Simulation summary

r²SCAN-D4/SMD//B3LYP-D4 gives the Si–Si cleavage step in silicon wet etching by aqueous HF₂⁻ with NH₄⁺ (cluster model SiH₂F-SiH₃) (with 3 extra water molecules treated explicitly, 1 mol L⁻¹ preassembled etchant, via an associative pathway) (remark: this method missed its lab check; the change with temperature is unreliable) a log10 of the reaction rate per bond in 1/s from the Eyring equation at 80 °C with the preassociated etchant complex at 1 M of 1.0.

r²SCAN ΔSCF on r²SCAN+rVV10 geometries gives a C atom (in C4H13N2O3Si; bonded to 3 H and N; one of 3 alike) of the adsorbed product of the step O-SiH(NMe2)2* + O3 → O-SiH(NMe2)(NMeCH2-OOOH)* (earlier: SiH(NMe2)3 binds at O-H and loses NMe2 as HNMe2) on silanol-terminated SiO₂ (α-cristobalite, (101) face) with 4.9 single ≡Si–OH sites per nm² (adsorbed at a surface density of 0.61 × 10¹⁴ per cm²) (remark: its lab check passed, but had no case like this; the product may have lower forms) a C 1s core ionization energy (relative to the vacuum level of the surface with no adsorbate, calibrated using one experimental peak) of 291.39 eV.

PBE0-D3(BJ)/SMD//B3LYP-D4 gives the neutral hydrolysis of the B–O bond of the borosilicate glass model cluster B(OH)₂–OSi(OH)₃ in water (pure water, 4 explicit water molecules added, associative alternative to the lowest pathway identified) (remark: this method missed its lab check) a Gibbs energy of activation at 25 °C taken as the largest increase from the reactants or any preceding minimum of 53.0 kJ mol⁻¹.

DD-r²SCAN predicts that the scandium-carbon pair (Sc_Hf–C_O) in baddeleyite-type hafnium oxide (minimum-energy configuration at every charge state) (remark: not checked against measurements) has a relaxation volume ΔV_rel of the +2 charge state, Fermi energy at the valence band edge of -3.6 Å³ and a trace of the relaxation volume tensor for q = +2, EF at the CBM of -1.1 Å³.

ωB97M-V//r²SCAN+rVV10 predicts that the ligand transfer F* + Si(CH3)3(OCH3) → OCH3* + SiF(CH3)3, which hands OCH3 to a top Al atom (originally bonded to 3 O and 3 F) on fluorinated α-Al2O3(0001), with 15.3 F per nm² (1.37 nm² cell) (remark: not checked against measurements; a surface atom is also pulled from its site; the product has a lower form) has a ΔEr from isolated reactants to desorbed products of 2.44 eV and a desorption energy (E_des) of the gas-phase product of 1.16 eV.

HSE gives Si on B's site next to interstitial H in BN [F-43m] (charge +1, spin 1/2, about C3v symmetry, nucleus: Si with 1 H at 1.63 Å and 4 N at 1.70 Å, part of the defect, 1.63 Å from the atom with the most spin) (remark: this charge is never the stable one) a spin-up minus spin-down electron count in the atom's Voronoi cell of 0.032 electrons, a s-orbital spin population in the atom's PAW sphere of -0.001 electrons, a p-orbital spin population in the atom's PAW sphere of 0.014 electrons and an atomic d spin population ρd (PAW sphere) of 0.039 electrons.

r²SCAN gives an O atom (bonded to 1 Ga and 3 Zn; 3.51 Å from the defect) at an O vacancy (charge +2; the missing O was bonded to 1 Ga and 3 Zn; nearest metals Zn at 2.3 Å, Zn at 2.8 Å, Zn at 3.3 Å, Zn at 3.3 Å and Zn at 3.6 Å) in amorphous Ga-Zn oxide (Ga:Zn = 1:2) (remark: such values missed their lab check; a learned potential made the glass; includes a lasting rearrangement of the glass) a nuclear quadrupole coupling constant C_Q of ¹⁷O of 2.92 MHz and an asymmetry parameter of the nuclear quadrupole interaction of 0.43.

r²SCAN ΔSCF predicts that the oxygen-lithium pair (O_N–Li_Al) in 2H-aluminum nitride (charge -1, atom: Al with 1 O at 1.85 Å and 3 N at 1.87 to 1.88 Å, 1.8 Å from the defect) (remark: such values missed their lab check, which had only other elements) has an EB(Al 2p) − EB(Al 2p, perfect crystal) of 0.18 eV, an initial-state Al 2p binding-energy shift with respect to the pristine crystal of 0.08 eV and a final-state contribution to the Al 2p core-level shift relative to the perfect crystal of 0.10 eV.

HSE06-D3(BJ)//r²SCAN+rVV10 gives the etch step *GaCl2 + *N + HF(g) + H2O(g) → *GaCl2-F + *N-H + H2O(g), where F is shared with Ga (HF splitting its H-F bond over GaCl2 and N, with H2O as the proton's relay) on GaN(0001) with 0.75 ML Cl (relative to top-layer Ga) (A = 1.05 nm² per surface cell) (remark: not checked against measurements; a higher saddle may lie on the way; other bonds change too; the polar slab has an unscreened field; the product isn't quite the equation's; the saddle covers only a later part of the step; the saddle covers only part of the step) a reverse activation energy from the adsorbed products of 1.29 eV.

harmonic transition-state theory on RPBE//rev-vdW-DF2 gives the reaction HCOOH* → CHOH* + O* on Ru(0001) precovered with 2.9 PF3 per nm² (1.02 nm² cell) a log10 of the forward rate constant in s⁻¹ at 200 °C of 0.7, a log10 of the forward rate constant in s⁻¹ at 300 °C of 2.7 and a log10 of the forward rate constant in s⁻¹ at 400 °C of 4.1.

LDA on r²SCAN+rVV10 geometries gives a shorted Hf₀.₅Zr₀.₅O₂-based FeCAP (Pca21 phase, (001) orientation) with CoSi₂(001) electrodes terminated by silicon (8 cation planes thick, ordered alloy, fluorite-type CoSi2 strained to fit the film, abrupt single-domain model, polarization counted from cubic fluorite, with 1/2 O added and 1/2 H added for each outermost cation at its top interface, polarized toward the top interface) (remark: not checked against measurements; the electrode is strained by up to 5.1%; an electrode reconstructed) an Ez in the film (+z along the out-of-plane polarization) of -4.2 MV/cm.

r²SCAN+rVV10 predicts that RuO₄/Pt(111), clean surface (intact molecule, surface coverage 0.94 nm^-2) has a slab deformation energy of 0.17 eV, an adsorbate deformation energy of 0.78 eV, an interaction energy of the deformed adsorbate and surface of -3.29 eV, a nonlocal dispersion component of E_ads of -0.49 eV, a ΔZPE of adsorption of -0.01 eV and a highest harmonic ν̃ of the adsorbate of 943 cm^-1.

LAK on r²SCAN geometries gives an O atom (neighbours Ga at 1.82 Å (which has 4 O), Zn at 2.04 Å (4 O), In at 2.20 Å (6 O), In at 2.64 Å (5 O); 2.39 Å from the defect) at interstitial H (charge -1; as H on metal; nearest metals Zn at 1.9 Å, In at 1.9 Å, In at 2.1 Å, In at 3.1 Å and In at 3.2 Å) in a-InGaZnO (In:Ga:Zn = 3:1:1) (remark: such values missed their lab check; a learned potential made the glass; usually not the lowest form at this charge; includes a lasting rearrangement of the glass; the sign means little, as η is near 1) a nuclear quadrupole coupling constant C_Q of ¹⁷O of 1.76 MHz and an asymmetry parameter of the nuclear quadrupole interaction of 0.99.

rev-vdW-DF2 predicts that the reaction H2O* + I* → HI* + OH* on Al-terminated D023-ZrAl3(110) (remark: this method missed its lab check) has a transition-state energy relative to the separately adsorbed reactants of 0.75 eV.

r²SCAN ΔSCF predicts that a Zn atom (with a share of the trapped electrons; neighbours O at 1.92 and 2.05 Å; nearest metal Zn at 2.41 Å; 1.84 Å from the defect) at an O vacancy holding one H (charge -1; as H on metal; the missing O was bonded to 4 Zn; nearest metals Zn at 1.6 Å, Zn at 1.8 Å, Zn at 1.8 Å, Zn at 2.5 Å and Zn at 3.4 Å) in amorphous Ga-Zn oxide (Ga:Zn = 1:5) (remark: not checked against measurements; a learned potential made the glass; metals trap two of the electrons, and in HSE06 such forms are almost never as stable as charge +1; without the cell's charged background, about 0.2 eV higher per unit of positive charge) has a Zn 2p XPS binding energy shift vs. the mean over Zn atoms in the defect-free film of 0.18 eV.

r²SCAN gives an O atom (bonded to 2 Ga and 2 Zn; 3.14 Å from the defect) at interstitial H (charge -1; as H on metal; nearest metals Zn at 1.6 Å, Zn at 1.7 Å, Zn at 2.8 Å, Ga at 3.0 Å and Zn at 3.1 Å) in a-GaZnO (Ga:Zn = 2:1) (remark: not checked against measurements; a learned potential made the glass; usually not the lowest form at this charge; without the cell's charged background, about 0.2 eV higher per unit of positive charge; with the core hole its sign may differ) an initial-state O 1s core-level binding energy shift relative to the O average in the defect-free film of -0.03 eV and an O 1s binding energy shift in the initial-state approximation, relative to the same atom without the defect of -0.08 eV.